Computed values

PBEsol gives Cd$_{3}$Pt$_{4}$Zn in I4/mmm a formation energy of -0.37 eV/atom.